{"compound": "zincblende gallium(III) arsenide", "system": "magnesium incorporated on the gallium sublattice adjacent to a hydrogen interstitial defect (Mg_Ga–H_i), in its lowest form at each charge", "method": "DFT-HSE06", "remark": "the pair may not be bound", "transition level above the valence band top at a hydrostatic volume change of -1.5% (0/-2) [eV]": 1.287, "transition level above the valence band top at -1% strain under uniaxial stress along [110] in the most favourable orientation (0/-2) [eV]": 1.241}